## Nb-Ru-Ir-Cu compound NbRuIrCu (Pmmm)
PET-OMAD-S (machine-learned potential) results
lowest optical phonon at the zone centre (negative if imaginary): 123.1 cm⁻¹